DFT results

α-cristobalite SiO2(101) with single silanols (one OH per surface Si) at 4.9 per nm², reaction O-SbCl2* + Te(SiMe3)2 → O-SbCl(Te(SiMe3))* + SiMe3Cl (ligand swap with a co-reactant; following O-H* + SbCl3 → O-SbCl2* + HCl; the grafted Sb is bonded to one O of the surface), periodic surface cell, 1.63 nm² by transition-state theory on HSE06-D3(BJ)//r2SCAN+rVV10 (remark: not checked against measurements) => log10 of the rate constant of crossing the barrier in s⁻¹ (from the adsorbed state, 100 °C) -0.2, log10 of the rate constant of crossing the barrier in s⁻¹ (from the adsorbed state, 200 °C) 2.3, log10 of the rate constant of crossing the barrier in s⁻¹ (from the adsorbed state, 300 °C) 3.9, log10 of the rate constant of crossing the barrier in s⁻¹ (from the adsorbed state, 400 °C) 5.0